Computed values

SrAg2ScF8 (space group P-1) by DFT-r2SCAN => 4d orbital population per Ag atom (occupied states) 9.6, Ag 4d-band center vs. VBM (occupied states) -1.56 eV, 3d orbital population per Sc atom (occupied states) 1.0, Sc 3d-band center vs. VBM (occupied states) -4.14 eV, 2p orbital population per F atom (occupied states) 5.7, F 2p-band center vs. VBM (occupied states) -3.46 eV
Pd<sub>4</sub>AgTe (space group P2<sub>1</sub>/m, #11) by DFT-r2SCAN => 4d orbital population per Pd atom (occupied states) 9.4, DOS-weighted average of E − E<sub>F</sub> over occupied Pd 4d states -2.56 eV, 4d orbital population per Ag atom (occupied states) 9.9, DOS-weighted average of E − E<sub>F</sub> over occupied Ag 4d states -4.24 eV, 5s orbital population per Te atom (occupied states) 1.7, DOS-weighted average of E − E<sub>F</sub> over occupied Te 5s states -12.48 eV
PbO<sub>2</sub> (lead(IV) oxide) (space group I4/m, #87) by DFT-r2SCAN => 6s orbital population per Pb atom (occupied states) 1.0, Pb 6s-band center vs. VBM (occupied states) -6.54 eV, 6p orbital population per Pb atom (occupied states) 0.9, Pb 6p-band center vs. VBM (occupied states) -2.78 eV, 2p orbital population per O atom (occupied states) 4.9, O 2p-band center vs. VBM (occupied states) -1.55 eV
PbEuI<sub>4</sub> (space group C2/m, #12) by r²SCAN+rVV10 => 6s orbital population per Pb atom (occupied states) 2.0, Pb 6s-band center vs. VBM (occupied states) -9.01 eV, 6p orbital population per Pb atom (occupied states) 1.6, 5d orbital population per Eu atom (occupied states) 1.3, 4f orbital population per Eu atom (occupied states) 7.0, Eu 4f-band center vs. VBM (occupied states) -0.10 eV
AuSb<sub>2</sub> (gold diantimonide) (space group Pnnm, #58) by r²SCAN+rVV10 => 5d orbital population per Au atom (occupied states) 9.5, DOS-weighted average of E − E<sub>F</sub> over occupied Au 5d states -5.55 eV, 5s orbital population per Sb atom (occupied states) 1.8, DOS-weighted average of E − E<sub>F</sub> over occupied Sb 5s states -9.44 eV, 5p orbital population per Sb atom (occupied states) 3.3, DOS-weighted average of E − E<sub>F</sub> over occupied Sb 5p states -3.43 eV
Ce4AmO9 (space group Imm2) by r²SCAN+U => 5d orbital population per Ce atom (occupied states) 1.3, DOS-weighted average of E − E<sub>F</sub> over occupied Ce 5d states -4.65 eV, 4f orbital population per Ce atom (occupied states) 0.9, DOS-weighted average of E − E<sub>F</sub> over occupied Ce 4f states -2.36 eV, 6d orbital population per Am atom (occupied states) 1.2, DOS-weighted average of E − E<sub>F</sub> over occupied Am 6d states -4.37 eV
NbAl<sub>2</sub> (space group Cmcm, #63) by DFT-r2SCAN => 4d orbital population per Nb atom (occupied states) 4.5, DOS-weighted average of E − E<sub>F</sub> over occupied Nb 4d states -2.05 eV, 3p orbital population per Al atom (occupied states) 2.1, DOS-weighted average of E − E<sub>F</sub> over occupied Al 3p states -3.32 eV
La<sub>2</sub>FeRu<sub>2</sub> (space group Immm, #71) by DFT-r2SCAN => 4d orbital population per Ru atom (occupied states) 7.5, DOS-weighted average of E − E<sub>F</sub> over occupied Ru 4d states -1.88 eV
Sr<sub>3</sub>PdIn<sub>2</sub> (space group Pnma, #62) by DFT-r2SCAN => 4d orbital population per Pd atom (occupied states) 9.5, DOS-weighted average of E − E<sub>F</sub> over occupied Pd 4d states -2.84 eV, 5s orbital population per In atom (occupied states) 1.6, DOS-weighted average of E − E<sub>F</sub> over occupied In 5s states -5.29 eV, 5p orbital population per In atom (occupied states) 2.9, DOS-weighted average of E − E<sub>F</sub> over occupied In 5p states -1.23 eV
ordered Ca<sub>3</sub>Sb<sub>1.5</sub>As<sub>0.5</sub> (space group P2<sub>1</sub>/c, #14) by r²SCAN+rVV10 => 5s orbital population per Sb atom (occupied states) 1.8, Sb 5s-band center vs. VBM (occupied states) -8.06 eV, 5p orbital population per Sb atom (occupied states) 5.0, Sb 5p-band center vs. VBM (occupied states) -1.13 eV, 4s orbital population per As atom (occupied states) 1.8, As 4s-band center vs. VBM (occupied states) -9.66 eV
Ba<sub>3</sub>Pt<sub>7</sub>Sn<sub>2</sub> (space group R-3m, #166) by DFT-r2SCAN => 5p orbital population per Sn atom (occupied states) 2.8, DOS-weighted average of E − E<sub>F</sub> over occupied Sn 5p states -4.25 eV
SrSc<sub>2</sub>O<sub>4</sub> (strontium scandate) (space group C2/c, #15) by DFT-r2SCAN => 3d orbital population per Sc atom (occupied states) 1.2, Sc 3d-band center vs. VBM (occupied states) -2.18 eV, 2p orbital population per O atom (occupied states) 5.1, O 2p-band center vs. VBM (occupied states) -1.63 eV